{"compound": "AlCl3 adsorbed on Al-terminated θ-CuAl2(001) precovered with 3.8 (Cp) per nm²", "system": "surface cell area 1.83 nm²", "method": "rev-vdW-DF2", "remark": "this method missed its lab check on clean surfaces; the surface itself rearranges; the search may have missed a lower arrangement of the layer; the clean surface's cell may differ in width; it binds differently on the clean surface", "adsorption energy penalty vs. the clean surface (positive = weaker binding) [eV]": 0.56}